DFT results

[DFT (LDA)] Mo₂Ge (space group P-3m1, trigonal): calculated band gap = 0.00 eV
[PBE0] ordered Na₀.₅Li₀.₅AuF₄ (space group C2/m, monoclinic), (001)-plane biaxial strain: +3.6%: calculated band gap = 5.35 eV